{"formula": "Sc-doped wurtzite ZnO with Sc on 8.33% of cation sites and charge-compensating vacancies on 4.17% of cation sites", "case": "stress-free, one quasi-random Zn42Sc4O48 cell, single domain", "xc": "HSE06", "remark": "the same calculation in r2SCAN+rVV10 missed its lab check", "d31 [pm/V]": -14.2, "d15 [pm/V]": -8.5}
{"formula": "Ga,V-codoped polar orthorhombic HfO2 (Pca2₁) with 9.38% Ga and 9.38% V on the cation sites", "case": "stress-free, one quasi-random Hf26Ga3V3O64 cell, single domain, axis 1 the long one and 3 along the polarization as counted from fluorite", "xc": "LDA", "remark": "not checked against measurements; uncertain, as one strain is very soft", "d31 [pm/V]": -2.2, "d32 [pm/V]": -3.9, "d15 [pm/V]": -2.2, "d24 [pm/V]": 9.1}
{"formula": "vacancy-compensated Sc-doped Pca2₁ Hf0.25Zr0.75O2, Sc on 12.5% of cation sites and vacancies on 3.12% of O sites", "case": "stress-free, one quasi-random Zr21Hf7Sc4O62 cell, single domain, axis 1 the long one and 3 along the polarization as counted from fluorite", "xc": "r2SCAN", "remark": "not checked against measurements", "d31 [pm/V]": 1.9, "d32 [pm/V]": -4.8, "d15 [pm/V]": 0.2, "d24 [pm/V]": 11.3}